{"compound": "magnesium indium sulfide", "space_group": "I4̄2m", "method": "r²SCAN+D3(BJ)", "mean clamped-ion dielectric constant": 4.882, "isotropically averaged refractive index n(λ → ∞)": 2.209, "refractive index difference ne − no": -0.084}
{"compound": "Ga₄CO₄", "space_group": "I4̄", "system": "+1.5% uniaxial strain along [110]", "method": "GFN1-xTB (tight binding)", "strain energy [meV per atom]": 1.061, "uniaxial normal stress (compression negative) [GPa]": 1.616}
{"compound": "magnesium peroxide", "space_group": "Pa3̄", "system": "-3% biaxial strain in the (001) plane", "method": "PBEsol", "atomic volume [A^3/atom]": 9.0}
{"compound": "CuSiNS", "space_group": "P6₃mc", "method": "LDA", "atomic volume [A^3/atom]": 18.0}